diamond (carbon), complex of substitutional Mg and substitutional O, charge +2, spin 1, about C3v symmetry, nucleus: C with 4 C at 1.53 to 1.55 Å, 2.33 Å from the atom with the most spin, mean of 6 alike by HSE06 → isotropic HFCC for ¹³C 11.0 MHz, b(¹³C) (where A∥ = a + 2b) 2.58 MHz, spin density integrated over the atom's Voronoi cell 0.036 electrons, s contribution to the site's PAW-sphere spin magnetisation 0.004 electrons, atomic p spin population ρp (PAW sphere) 0.024 electrons
4H-silicon carbide in P63mc, No. 186, Si-site Rh, 4H polytype, charge -2, spin 3/2, on the hexagonal site of Si, about C3v symmetry, nucleus: C with 3 Si at 1.82 Å and 1 Rh at 2.09 Å, 2.09 Å from the atom with the most spin by PBEsol on HSE06 geometries → isotropic HFCC for ¹³C 5.63 MHz, b(¹³C) (where A∥ = a + 2b) 3.94 MHz, spin density integrated over the atom's Voronoi cell 0.180 electrons